Computed values

PBEsol run on orthorhombic TaMoCoRh in Pmmm finished: volume = 14.0 Å³ per atom